| crystal | symmetry | functional | remark | result |
|---|---|---|---|---|
| La3Te5 | P6_3/mcm, hexagonal | r2SCAN+rVV10 | - | real part of the relative permittivity at 633 nm 13; imaginary part of the relative permittivity at 633 nm 3.5 |
| Pr2RhNpO8 | P-1, triclinic | r2SCAN meta-GGA | - | effective electron mass at 4° to the c direction 2.5 m_e; me* (5° from [1−10]) 4.3 m_e; me* (23° from [11−1]) 41 m_e |
| La3Rh2Zn | P4/mmm, tetragonal | r2SCAN meta-GGA | - | bare plasma frequency ωpl 3.50 eV; root mean square (RMS) electron velocity on the Fermi surface 4.39 ×10⁵ m/s; ρλ 19.1 ×10⁻¹⁶ Ω m²; lowest Drude plasma frequency 2.65 eV; plasma frequency along the direction where it is highest 3.85 eV; ρλ along the most favorable axis 15.9 ×10⁻¹⁶ Ω m² |
| RhBr3 (rhodium tribromide) | C2/m, monoclinic | r2SCAN+rVV10 | - | elastic stiffness C11 71.7 GPa; elastic stiffness C12 23.0 GPa; elastic stiffness C13 9.5 GPa; elastic stiffness C22 72.1 GPa; elastic stiffness C23 9.9 GPa; elastic stiffness C33 29.2 GPa |
| Zr5Al3P | P63/mcm | r2SCAN meta-GGA | - | ΔEf -0.7 eV/atom |
| Ti3MnN | Cmcm, orthorhombic | r2SCAN meta-GGA | - | magnetization M 0.0 μB per atom |
| NdSb2 (neodymium diantimonide) | Cmce, orthorhombic | r2SCAN+rVV10 | - | average volume per atom 29 Å³ per atom |
| Tl3MoF6 | R-3m | r2SCAN+U | - | me* (∥ ab) 0.38 m_e; me* along c 0.57 m_e |
| CoPtTe4 | C2/m, monoclinic | r2SCAN+rVV10 | - | interband contribution to ε2 at 0.5 eV 20; interband contribution to ε2 at 0.75 eV 24; interband contribution to ε2 at 1 eV 27; interband contribution to ε2 at 1.25 eV 29; interband contribution to ε2 at 1.5 eV 29; interband contribution to ε2 at 2 eV 23 |
| La3YFe4O12 | Pm, monoclinic | r2SCAN+U | - | magnetization M 0.0 μB per atom |
| B2 GdAl | - | r2SCAN meta-GGA | - | average volume per atom 24 Å³ per atom |
| TiNbCo2 | P4/mmm, tetragonal | r2SCAN meta-GGA | - | ΔEf -0.3 eV/atom |
| MnFe3Co4 | Im-3m, cubic | r2SCAN meta-GGA | - | mean Mn Bader volume 10.6 Å^3; mean Fe Bader volume 11.0 Å^3; mean Co Bader volume 12.1 Å^3 |
| TcBr4 (technetium tetrabromide) | Pbca, orthorhombic | r2SCAN+rVV10 | - | ΔEf -0.6 eV/atom |
| CeCm(PO4)2 | I-4m2 | HSE06 hybrid DFT | - | largest site-projected moment magnitude in the curium atomic spheres 6.53 μ_B; largest sphere-integrated Ce moment magnitude 0.95 μ_B |
| Mg3Rh4Si | R-3m | r2SCAN meta-GGA | metallic, and in good metals electrons carry most of the heat | Pugh ratio (K/G) 1.84; longitudinal sound velocity vL 5.96 km/s; transverse speed of sound 3.34 km/s; Debye velocity 3.72 km/s; Debye temp. 460 K; κ_min 1.2 W m⁻¹ K⁻¹ |
| Sc4Rh7P6 | Im-3m, cubic | r2SCAN meta-GGA | - | average volume per atom 15 Å³ per atom |
| Dy2B4C | Immm, orthorhombic | r2SCAN meta-GGA | - | average net Bader charge per Dy atom 1.63 e; average net Bader charge per B atom -0.19 e; average net Bader charge per C atom -2.51 e |
| YAgAl | P-62m, hexagonal | r2SCAN meta-GGA | - | bulk modulus B0 84 GPa |
| V4O3F9 | P1, triclinic | r2SCAN+U shifted to the HSE06 gap | - | n(589 nm) at 41° from the a axis 1.88; principal refractive index at 589 nm (41° from b) 2.04; n (λ = 589 nm, E at 44° to c) 2.33 |
| FeGaCl5 | C2/c | r2SCAN+U+rVV10 | - | maximum spin moment within an atomic sphere 3.57 μ_B; average spin splitting in the highest 1 eV of occupied states 0.058 eV; avg. spin splitting (CBM to CBM + 1 eV) 0.022 eV; energy difference E_non-AM − EAM between the most stable non-altermagnetic and altermagnetic orders 0.1 meV per magnetic atom |
| CaZn2Ga3 | Immm, orthorhombic | r2SCAN meta-GGA | - | Zn 3d orbital occupancy per atom 9.9; occupied Zn 3d band center relative to the Fermi level -7.76 eV; Ga 4s orbital occupancy per atom 1.4; occupied Ga 4s band center relative to the Fermi level -6.16 eV; Ga 4p orbital occupancy per atom 2.6; occupied Ga 4p band center relative to the Fermi level -3.23 eV |
| Cs2PaBr5Cl | I4mm | r2SCAN+rVV10 shifted to the HSE06 gap | - | direct-transition absorption onset at α = 1 × 10⁴ cm⁻¹ 4.44 eV; calculated blueshift of the absorption onset from the bandgap 1.13 eV; direct-transition absorption onset at α = 10 × 10⁴ cm⁻¹ 6.22 eV; direct optical absorption coefficient α at λ = 589 nm 0.00 per μm; η_max of an ideal 0.5 μm thick solar cell (direct transitions only) 0.0 % |
| Ba3InZr2O9 | P-3m1, trigonal | r2SCAN meta-GGA | - | Zr quadrupolar coupling constant CQ (absolute value) 0.211 MHz; highest-frequency Zr NQR line 0.063 MHz |